Calculated properties

the reaction CHCHO* → C2H2* + O* on Mo(110) / harmonic transition-state theory on rev-vdW-DF2 (remark: this method missed its lab check on barriers) / 200 °C forward rate constant, log10(k/s⁻¹): 13.0 / 300 °C forward rate constant, log10(k/s⁻¹): 13.1 / 400 °C forward rate constant, log10(k/s⁻¹): 13.1 / log10 of the reverse rate coefficient in s⁻¹ per surface site at 300 °C, for unit coverages of the reacting species: -7.9